DFT results

* two-atom system of uncharged Be and Ir in free space, lowest-lying state found, measured from the free-atom dissociation limit: scalar-relativistic ωB97M-V (remark: not checked against measurements; lacks spin-orbit coupling, which matters here) interatomic potential at 1.3 Å 6.421 eV, interatomic potential at 1.4 Å 2.609 eV, interatomic potential at 1.5 Å 0.225 eV, interatomic potential at 1.6 Å -1.210 eV